Relaxed structures from a DFT study of the gas-phase ligand exchange Mo((CH3)3CN)2Cl2 + BH3 → MoH((CH3)3CN)2Cl + BH2Cl

They can include metastable forms and fragments. Learned potentials proposed many of the starting structures.

The reactants' complex (1 B, 8 C, 2 Cl, 21 H, 1 Mo and 2 N atoms, singlet), relaxed in ωB97X-D3(BJ):
35
pbc="F F F"
Mo -1.146 -1.211 -0.74
C -0.112 2.61 -0.863
H -0.282 3.696 -0.923
H 0.306 2.269 -1.822
H 0.626 2.421 -0.07
C -1.439 1.899 -0.572
C -2.456 2.174 -1.691
H -2.065 1.829 -2.66
H -3.401 1.648 -1.488
H -2.66 3.254 -1.754
C -2.009 2.292 0.796
H -1.287 2.089 1.601
H -2.246 3.367 0.804
H -2.93 1.727 1.005
N -1.224 0.466 -0.573
C 2.326 -2.195 1.475
H 3.192 -1.736 1.975
H 2.689 -2.948 0.763
H 1.712 -2.704 2.232
C 1.52 -1.103 0.761
C 1.02 -0.084 1.787
H 0.37 -0.572 2.529
H 0.452 0.719 1.304
H 1.876 0.367 2.313
C 2.371 -0.437 -0.327
H 3.272 0.015 0.117
H 1.798 0.349 -0.84
H 2.683 -1.181 -1.075
N 0.364 -1.721 0.083
Cl -0.94 -1.374 -3.008
Cl -2.983 -1.888 0.428
B 0.237 -3.251 -0.29
H 1.114 -3.573 -1.06
H -0.854 -3.28 -0.918
H 0.106 -3.929 0.7
